Task: estimate the DFT (PBEsol) result for Li3ClIBr (Cc).
Answer: isotropic aggregate V$_{S}$ 1.479 km/s and θ$_{D}$^el 169.2 K

Q: What does r2SCAN meta-GGA give for CuAuAg$_{4}$ (C2/m, #12)?
A: The average volume per atom is 16.4 Å³/atom.

Q: What does PET-MAD-S 1.6 (machine-learned potential) give for FrRb2Ag3P2 (R-3m)?
A: The incompressibility is 24 GPa.

Task: estimate the GW (G0W0@r²SCAN) result for YScAl$_{2}$N$_{4}$ (P2/m, #10) ((001)-plane biaxial strain: +3.6%, cell clamped out of plane) (remark: doubtful: the result may have an error that comes from the set-up or the analysis).
Answer: theoretical band-gap energy 1.73 eV

Task: estimate the HSE06 hybrid DFT result for Cu$_{2}$MgTiS$_{2}$Se$_{2}$ (Fmm2, #42).
Answer: theoretical band-gap energy 1.77 eV

Q: What does HSE06 hybrid DFT give for BaSnN$_{2}$ (I$\bar{4}$2d, #122)?
A: The average volume per atom is 18.4 Å³/atom.

Task: estimate the DFT (PBEsol) result for ordered In$_{0.5}$Al$_{0.5}$Te (Cm, #8).
Answer: ΔH$_{f}$ -0.31 eV atom⁻¹

Q: What does r²SCAN+rVV10+SOC give for PtTeF2 (P21/m)?
A: The average volume per atom is 17.2 Å³/atom.

Task: estimate the DFT (PBEsol) result for orthorhombic ZnSrBaSb2 (Cmc2_1, #36).
Answer: isotropic shear modulus μ (Hill approximation) 20.06 GPa, aggregate Young's modulus Y (VRH) 50.64 GPa, VRH Poisson's ratio 0.262, aggregate compressional wave velocity V$_{P}$ 3.385 km/s and isotropic aggregate V$_{S}$ 1.922 km/s

Q: What does r2SCAN meta-GGA give for Zr$_{4}$CoPd (I422, #97)?
A: The average volume per atom is 19.2 Å³/atom.

Q: What does r2SCAN meta-GGA give for Li$_{2}$BaSbP (I4mm, #107)?
A: The crystal density is 4.289 g/cm3, the average nearest-neighbor distance is 2.799 Å, the lattice constant a is 4.632 Å, the c is 10.97 Å and the average Sb-site bond length (5 nearest neighbors) is 2.753 Å.

Q: What does DFT (PBEsol) give for Y$_{6}$Zn$_{3}$AlGa$_{2}$ (Immm, #71) (uniaxial [001] strain of +3.6%) (remark: without LO-TO splitting)?
A: The highest-frequency Γ mode without LO–TO splitting is 265 cm-1.